First-principles data

- Al₂GeTe [I4̄2d]: HSE06+D3 net moment 0.0 μB/atom